## monoclinic C$_{12}$H$_{10}$Cl$_{2}$N$_{2}$ [P2$_{1}$/c]
r2SCAN+rVV10 shifted to the HSE06 gap results
n (E ∥ b, λ = 589 nm): 1.73
principal refractive index at 589 nm (axis inclined 15° to c): 1.89
principal refractive index at 589 nm (12° from a): 2.09

## tetragonal potassium gallium chloride K$_{4}$GaCl$_{5}$ [I4/m]
r2SCAN+rVV10 shifted to the HSE06 gap results
RI at 589 nm (polarization ⊥ c): 1.71
refractive index n in the crystallographic c direction at λ = 589 nm: 1.75

## Ba3Fe2TiO9 [P63mc]
r2SCAN+U shifted to the HSE06 gap results
RI at 589 nm (polarization ⊥ c): 3.40
refractive index n in the crystallographic c direction at λ = 589 nm: 3.09

## La2Ce2O5Se2 [I4/mmm]
r2SCAN shifted to the HSE06 gap results
RI at 589 nm (polarization ⊥ c): 2.68
refractive index n in the crystallographic c direction at λ = 589 nm: 3.43